{"compound": "tantalum iridium boride Ta₇Ir₆B₈", "space_group": "P6/m, no. 175", "method": "r²SCAN", "C_abs/V of a small sphere in water (400–700 nm) [μm²/μm³]": 12, "C_abs/V of a small sphere in water (700–1350 nm) [μm²/μm³]": 3.2}
{"compound": "LaNiPdGa₂ intermetallic", "space_group": "P4/nmm, no. 129", "method": "r²SCAN", "C_abs/V of a small sphere in water (400–700 nm) [μm²/μm³]": 24, "C_abs/V of a small sphere in water (700–1350 nm) [μm²/μm³]": 5.3}
{"compound": "Pd₄Zn₂InSn intermetallic", "space_group": "P4/mmm, no. 123", "method": "r²SCAN", "C_abs/V of a small sphere in water (400–700 nm) [μm²/μm³]": 34, "C_abs/V of a small sphere in water (700–1350 nm) [μm²/μm³]": 1.5}
{"compound": "Hf2PdSb3", "space_group": "P-4m2", "method": "r²SCAN", "C_abs/V of a small sphere in water (400–700 nm) [μm²/μm³]": 15, "C_abs/V of a small sphere in water (700–1350 nm) [μm²/μm³]": 5.4}
{"compound": "La₂AuZn₃ intermetallic", "space_group": "Fmmm, no. 69", "method": "r²SCAN", "C_abs/V of a small sphere in water (400–700 nm) [μm²/μm³]": 29, "C_abs/V of a small sphere in water (700–1350 nm) [μm²/μm³]": 4.5}
{"compound": "AgZnAl₆ intermetallic", "space_group": "Amm2, no. 38", "method": "r²SCAN", "C_abs/V of a small sphere in water (400–700 nm) [μm²/μm³]": 4.9, "C_abs/V of a small sphere in water (700–1350 nm) [μm²/μm³]": 1.3}
{"compound": "BaCu₂Bi₂ intermetallic", "space_group": "P4/nmm, no. 129", "method": "r2SCAN+rVV10", "C_abs/V of a small sphere in water (400–700 nm) [μm²/μm³]": 14, "C_abs/V of a small sphere in water (700–1350 nm) [μm²/μm³]": 9.2}
{"compound": "Pd4AuSb", "space_group": "C2/m", "method": "r²SCAN", "C_abs/V of a small sphere in water (400–700 nm) [μm²/μm³]": 20, "C_abs/V of a small sphere in water (700–1350 nm) [μm²/μm³]": 4.6}